Computed values

In_Zn in rhombohedral LaPd4ZnAl2 [R-3m, #166] (1 in every 4 substituted) was studied in DFT-PBEsol, where its average DOS within approximately ±0.4 eV of the Fermi level equals 0.472 states/eV per atom.